Computed values

Compound; Space group; Case; Functional; Remark; Result
SnHfS4; -; 2D form; RPBE; -; CBM depth below vacuum 6.15 eV
NbSe2; P63/mmc; -; LDA; doubtful: it includes the strain energy of another functional's geometry; formation energy per atom -0.90 eV atom⁻¹
(10-10)-oriented Al2Zn surface; P-3m1; 14.5 Å thick film; PBEsol; -; calculated energy gap 0.00 eV
ordered In0.5Al0.5P0.5Sb0.5; Pmm2; neutral indium antisite on the antimony site, 32-atom cell, μ_i = μ_i(pure element); PET-OMat-S (machine-learned potential); -; formation enthalpy 1.29 eV